Calculations on the initial uptake of Ge2H6 with no inhibitor on Si0.5Ge0.5(100)-(2×1), with one H on each dimer atom versus amorphous SiO2 with 4.1 OH per nm² (precursor at 10 Pa) with transition-state theory on ωB97M-V//r2SCAN+rVV10 (no better than guessing on published processes) (remark: r2SCAN+rVV10 missed its lab check on sticking probabilities; first steps on ideal surfaces, not a film's selectivity; one patch of a glass that a learned potential made; the slab has a lower form; this approach missed its lab check on selectivity) yield a log10 of the uptake rate on H-terminated SiGe over that on SiO2 (400 °C) of -2.5, a log10 of the uptake rate on H-terminated SiGe over that on SiO2 (500 °C) of -2.0 and a log10 of the uptake rate on H-terminated SiGe over that on SiO2 (600 °C) of -1.9.